{"compound": "reaction RhCl(CO)2* → Rh(CO)2* + Cl* on Si-terminated MnP-type RhSi(011) (axes b < a < c) precovered with 7.6 CH3 per nm²", "system": "1.58 nm² of surface per periodic cell", "method": "harmonic transition-state theory on RPBE//rev-vdW-DF2", "remark": "the barrier may be too high, as the path starts above the reactants' lowest state; the layer rearranges into a higher form than its reference, and a lower one may exist; the search may have missed a lower arrangement of the layer; may be too fast, as any rise to the separated fragments isn't counted", "base-10 logarithm of the reaction probability per incident gas molecule at 300 °C, if not blocked by the layer": -17.3}
{"compound": "single Ag atom adsorbed on Ti(0001) at a biaxial strain of −1.5%", "method": "transition-state theory on r2SCAN+rVV10 with PBEsol's prefactor", "remark": "not checked against measurements; only a scale, as the barrier is under 3 kT", "surface-diffusion hop rate per path, lowest-barrier direction, 25 °C [s⁻¹]": 5.4e+11, "surface-diffusion hop rate per path, lowest-barrier direction, 100 °C [s⁻¹]": 6.7e+11, "surface-diffusion hop rate per path, lowest-barrier direction, 250 °C [s⁻¹]": 8.4e+11, "surface-diffusion hop rate per path, lowest-barrier direction, 400 °C [s⁻¹]": 9.5e+11}
{"compound": "ferroelectric LiTaO3", "space_group": "R3c", "system": "interstitial Fe", "method": "r2SCAN with HSE06 band edges", "remark": "a lower state may be missing; the guest may have taken a host atom's site; such peaks were too low in GaN", "luminescence band maximum for radiative capture of a hole by the defect with charge +2 [eV]": 2.36}
{"compound": "a C vacancy near the interface of SiO2 on the polar faces of 4H-SiC (model 3)", "system": "1.2 Å into the 4H-SiC from interface 1, the Si face, (0001), of 4H-SiC against SiO2, at a site bonded to 4 Si", "method": "HISS", "remark": "one site in one model; a metastable level in HSE06; the defect moves or rebonds away from this site; the same calculation in HSE06 missed its lab check", "Fermi level above the 4H-SiC VBM at which charge states +2 and +1 have equal formation energy [eV]": 1.85, "Fermi level above the 4H-SiC VBM at which charge states +1 and 0 have equal formation energy [eV]": 1.60}
{"compound": "C", "space_group": "Fd-3m", "system": "Tc on C's site, net spin 2 μB at charge +1 and 1 μB at charge 0", "method": "HSE06", "remark": "such values missed their lab check", "photoluminescence linewidth at 0 K for recombination of a conduction-band electron with the defect in charge state +1 [eV]": 0.14, "FWHM at 0 K of the luminescence from hole capture by a centre of charge 0 [eV]": 0.14}
{"compound": "a single Mg adatom on bare ZrN(100)", "method": "transition-state theory on rev-vdW-DF2 with r2SCAN+rVV10's prefactor", "remark": "the same calculation in r2SCAN+rVV10 missed its lab check on barriers; the program warned about an electronic state", "surface-diffusion hop rate per path, lowest-barrier direction, 25 °C [s⁻¹]": 7.2e+06, "surface-diffusion hop rate per path, lowest-barrier direction, 100 °C [s⁻¹]": 1.2e+08, "surface-diffusion hop rate per path, lowest-barrier direction, 250 °C [s⁻¹]": 2.9e+09, "surface-diffusion hop rate per path, lowest-barrier direction, 400 °C [s⁻¹]": 1.7e+10}
{"compound": "non-crystalline In–Ga–Zn oxide with [In]:[Ga]:[Zn] = 1:1:2", "system": "O atom (neighbours Zn at 1.92 Å (which has 4 O), Zn at 1.97 Å (4 O), Zn at 2.01 Å (4 O), In at 2.29 Å (6 O)), pristine, quenched model 6, 1 eV broadening, energies calibrated against the measured ZnO peak", "method": "r2SCAN with half a core hole", "remark": "not checked against measurements; a learned potential made the glass", "O K-edge XANES peak height (absolute cross section, peak 1 of 2) [Mb]": 1.04, "cross section at the 2nd of 2 maxima in the O K-edge NEXAFS [Mb]": 0.61}
{"compound": "adsorbed Mn monomer on Pt(111) stretched biaxially by 3%", "method": "PBEsol", "minimum adatom–Pt distance at the TS of the lowest-barrier hop [Å]": 2.39, "z_TS − z_top(clean) for the lowest-barrier hop [Å]": 1.74, "Bader charge at the saddle point for the most favorable hop [e]": 0.81, "adatom local spin magnetic moment, magnitude, by Hirshfeld analysis at the saddle of the minimum-barrier hop [μB]": 4.25}
{"compound": "InAl3As4", "space_group": "P-43m, no. 215", "system": "iron interstitial, ordered alloy, chemical potentials referenced to the elemental phases", "method": "HSE06", "remark": "a lower state may be missing; a hybrid suits this metal reservoir poorly; not checked against measurements", "energy of defect formation with the Fermi level at the gap centre [eV]": 1.77, "equilibrium charge state for a mid-gap Fermi level [e]": 1, "defect formation energy of the +2 charge state for E_F at the valence band edge [eV]": 0.01, "defect formation energy of the +1 charge state for E_F at the valence band edge [eV]": 0.69, "defect formation energy of the 0 charge state for E_F at the valence band edge [eV]": 2.49}
{"compound": "monoclinic zirconium oxide", "system": "strontium atom occupying a zirconium lattice site neighboring an aluminum atom occupying a zirconium lattice site, charge state -3", "method": "r2SCAN", "Bader charge of one O atom 1.0 Å from the defect center [e]": -1.44, "Bader charge of one O atom 2.1 Å from the defect center [e]": -1.39, "Bader charge of one O atom 2.3 Å from the defect center [e]": -1.41, "Bader charge of one O atom 2.6 Å from the defect center [e]": -1.35, "Bader charge of one Zr atom 2.9 Å from the defect center [e]": 2.62, "Bader charge of one Zr atom 3.0 Å from the defect center [e]": 2.65}
{"compound": "HZO", "space_group": "Pc, no. 7", "system": "tantalum atom occupying a hafnium lattice site, spin-polarized, total moment 1 μB at charge state 0 and 2 μB at charge state -1", "method": "HSE06", "remark": "such barriers missed their lab check, and real ones can be far lower", "classical thermal barrier for electron capture from the 1D configuration-coordinate model, starting charge state 0 [eV]": 0.01, "non-radiative electron-capture barrier by Marcus theory, starting from charge state 0 [eV]": 0.02}
{"compound": "Sr-Sn co-doped wurtzite GaN with 16.7% Sr and 16.7% Sn on the cation sites", "system": "0 GPa, Ga32Sr8Sn8N48 quasirandom supercell, single configuration", "method": "r2SCAN+rVV10", "remark": "the gap is narrow, which makes responses unsure", "average Born dynamical charge of N transverse to the c axis [e]": -2.74, "mean Z*_33 of N (3 ∥ c) [e]": -2.82}
{"compound": "hafnium diboride", "space_group": "P6/mmm, no. 191", "system": "one C atom captured by the B monovacancy, C coordinated by 3 B, vacancy formation energy included, C from CH4 releasing H2, removed B referenced to elemental B", "method": "r2SCAN+rVV10 on rescaled r2SCAN geometries", "remark": "not checked against measurements", "energy of solution ΔE_sol (ZPE not included) [eV]": 3.28, "dissolution energy with r2SCAN zero-point correction [eV]": 2.71}
{"compound": "added fluorine atom in amorphous WN", "system": "in one cell, at the most stable site, with nearby atoms W 2.22, W 2.25, W 2.26, N 2.48 Å away, without zero-point energy", "method": "PBEsol on rescaled r2SCAN geometries", "remark": "not checked against measurements; a cell of the glass isn't fully settled; a most stable site has a host atom moved to another place, and a lower one may have been missed; a learned potential made the glass", "dissolution energy per atom from gaseous F2 at the most stable site [eV]": -2.60}
{"compound": "adsorbate-free Cu (111) facet", "system": "surface Cu atom (bonded to 9 Cu, and to Cl and Al of the adsorbate; 0.1 Å above the adsorbate-free surface's top heavy atom) beside the adsorbed product of the step AlCl3 → AlCl2* + Cl*, surface concentration Γ = 1.14 nm⁻²", "method": "r2SCAN+rVV10", "remark": "the product may have lower forms", "length of the shortest copper–copper bond [Å]": 2.50, "d_max(Cu–Cu) [Å]": 2.57, "Cu–Cl bond length to the adsorbate [Å]": 2.59, "Cu–Al bond length to the adsorbate [Å]": 2.86}
{"compound": "non-crystalline In–Ga–Zn oxide with [In]:[Ga]:[Zn] = 10:1:1", "system": "O atom (bonded to 4 In; 3.97 Å from the defect) at interstitial H (charge -1; as a hydroxyl; nearest metals Ga at 2.5 Å, In at 2.7 Å, In at 2.9 Å, In at 2.9 Å and In at 2.9 Å)", "method": "HSE06 on r2SCAN geometries", "remark": "such values missed their lab check; a learned potential made the glass; metals trap two of the electrons, and in HSE06 such forms are almost never as stable as charge +1; the sign means little, as η is near 1", "¹⁷O quadrupole coupling C_Q (eQV_zz/h) [MHz]": 2.44}
{"compound": "titanium disilicide", "space_group": "Cmcm, no. 63", "system": "rhenium diffusion via vacancies, substituting for Ti, with an Ti vacancy partner, cell setting a < c < b", "method": "r2SCAN", "Bader charge on Re in the most stable configuration [e]": -0.45, "magnetic moment of the rhenium atom in the minimum-energy configuration [μB]": 0, "relaxation volume in the lowest-energy state [Å3]": -8.9, "closest Re-Si contact in the lowest-energy structure [Å]": 2.57}
{"compound": "non-crystalline In–Ga–Zn oxide with [In]:[Ga]:[Zn] = 1:3:2", "system": "O atom (bonded to 1 In and 2 Zn; 3.24 Å from the defect) at interstitial H (charge -1; as H on metal; nearest metals Ga at 1.8 Å, In at 1.9 Å, Ga at 3.1 Å, Ga at 3.3 Å and Ga at 3.3 Å)", "method": "HSE06 on r2SCAN geometries", "remark": "such values missed their lab check; a learned potential made the glass; usually not the lowest form at this charge; includes a lasting rearrangement of the glass", "¹⁷O quadrupole coupling C_Q (eQV_zz/h) [MHz]": 5.61}
{"compound": "theta-aluminium oxide", "system": "hydrogen interstitial neighboring the hydrogen interstitial, charge +1, spin 1/2, about C1 symmetry, nucleus: O with 1 H at 1.55 Å and 3 Al at 1.78 to 1.93 Å, 1.55 Å from the atom with the most spin", "method": "HSE06", "remark": "this charge is never the stable one", "p-orbital spin population in the atom's PAW sphere [electrons]": 0.143}
{"compound": "CuBe", "space_group": "Pm-3m, no. 221", "system": "under [111] uniaxial tensile stress", "method": "r2SCAN", "remark": "past the first instability in r2SCAN", "d(Cu–Be) of the most stretched bond at tensile strain ε = 12.5% [Å]": 2.603, "d(Cu–Be) of the most stretched bond at tensile strain ε = 15% [Å]": 2.661, "d(Cu–Be) of the most stretched bond at tensile strain ε = 17.5% [Å]": 2.719, "d(Cu–Be) of the most stretched bond at tensile strain ε = 20% [Å]": 2.777, "d(Cu–Be) of the most stretched bond at tensile strain ε = 22.5% [Å]": 2.834, "d(Cu–Be) of the most stretched bond at tensile strain ε = 25% [Å]": 2.892}
{"compound": "a bilayer of GaSe-type Ga2SSe (S-Ga-Ga-Se from the bottom) on ZrS2 sliding from AbC AccA to AbC BaaB stacking", "system": "sites lettered from the bottom, anions in capitals, strained to a common lattice", "method": "LDA", "remark": "not checked against measurements; the LDA lacks long-range dispersion", "interlayer binding energy (in AbC AccA stacking) [meV/Å²]": 10.63}
{"compound": "gaseous Si(SiH3)Cl3", "system": "name: trichloro(silyl)silane", "method": "binary-encounter-Bethe (BEB) theory on G0W0 levels//ωB97X-D3(BJ)", "remark": "not checked against measurements", "electron energy at the ionization cross section maximum [eV]": 66}
{"compound": "H loss from SiH4* to give SiH3* and H* on the Si-terminated (10-12) facet of NbSi2 already carrying 13.7 Si adatoms per nm²", "system": "1.53 nm² of surface per periodic cell", "method": "r2SCAN+rVV10//rev-vdW-DF2", "remark": "the same calculation in rev-vdW-DF2 missed its lab check on clean surfaces' barriers; the layer has a lower arrangement that the search missed; it binds differently on the clean surface", "transition-state energy relative to that on the clean surface, both referenced to the gas phase [eV]": 1.16}
{"compound": "(101) surface of α-cristobalite SiO2 with a single-silanol density of 4.9 nm⁻²", "system": "Ta atom (in Cl3H2NTa; bonded to N and 3 Cl, and to 2 O of the surface) of the adsorbed product of the step O-TaCl4* + NH3 → O-TaCl3(NH2)* + HCl (earlier: TaCl5 binds at O-H and loses Cl as HCl), surface concentration Γ = 0.61 nm⁻²", "method": "r2SCAN on r2SCAN+rVV10 geometries", "remark": "the product may have lower forms", "Bader charge on Ta in the ground state [e]": 2.69, "QTAIM charge of Ta in the presence of the core hole, including the hole's charge [e]": 2.46, "adsorbate Bader electron gain in the core-hole state (overstates charge transfer)": 0.34}